DFT results

the reaction of adsorbed MoO2Cl2 with adsorbed Si to give adsorbed MoO2Cl and adsorbed SiCl on Mo(110) pre-covered with 16.9 Si atoms per nm² (supercell area of 1.12 nm²) was studied in rev-vdW-DF2 (remark: this method missed its lab check on clean surfaces' barriers; the surface itself rearranges), where its reverse Ea relative to isolated adsorbed products equals 1.66 eV.